{"compound": "wurtzite GaN", "system": "(Ca_Ga–V_N) defect complex, charge +1, spin 1/2, about Cs symmetry, nucleus: Ga with 4 N at 1.93 to 2.03 Å, 6.27 Å from the atom with the most spin", "method": "DD-PBE0 on HSE06 geometries", "remark": "rough, as it's sensitive to the k-mesh; the isotropic part lacks core polarization", "Fermi contact term for ⁶⁹Ga [MHz]": 13.7, "⁶⁹Ga anisotropic hyperfine parameter b (A∥ = a + 2b) [MHz]": 1.02}